With HSE06 (partly with r2SCAN force constants) + T-matrix and Boltzmann transport, we obtain for Ca on Ge's site in diamond-cubic Ge [Fd-3m] (charge -2, Ca relaxed off the site, like an interstitial beside a vacancy, no free-carrier scattering, 1e20 defects/cm³) (remark: the same calculation in r2SCAN missed its lab check on dopants that give free carriers; from a small supercell, whose images affect the defect strongly) an average phonon-defect scattering rate at 0.5 THz due to force-constant changes only of 0.23 ns⁻¹, an average phonon-defect scattering rate at 1 THz due to force-constant changes only of 5.4 ns⁻¹, an average phonon-defect scattering rate at 1.5 THz due to force-constant changes only of 110 ns⁻¹, an average phonon-defect scattering rate at 2 THz due to force-constant changes only of 140 ns⁻¹, an average phonon-defect scattering rate at 3 THz due to force-constant changes only of 110 ns⁻¹ and an average phonon-defect scattering rate at 4 THz due to force-constant changes only of 71 ns⁻¹.

Calculations on an adlayer of NO on Si-terminated NiSi2(111) (1.15 nm² cell) with r2SCAN+rVV10//rev-vdW-DF2 (remark: not checked against measurements; the surface itself rearranges; may be too high, as it was run without spin) yield an average adsorption energy per adsorbate at a coverage of 0.9 nm⁻² (negative if bound) of -1.42 eV and an average adsorption energy per adsorbate at a coverage of 10.4 nm⁻² (negative if bound) of -2.01 eV.